Computed values

r2SCAN+U gives Al₃WMo₄O₂₀ (P-1) a density of 4.11 g/cm³ and an energy above competing phases of 140 meV/atom.
r2SCAN predicts that θ-TaN (without spin polarization) has a density of 15.03 g/cm³, a cohesive energy of 7.71 eV/atom and a states at Fermi level of 0.027 per eV per atom. Experiment gives TaN (hexagonal, P-62m) a cohesive energy of 7.8 eV per atom (atomization enthalpy at 298 K, thermochemical cycle). Experiment gives TaN (phase not stated) a density of 13.7 g/cm³.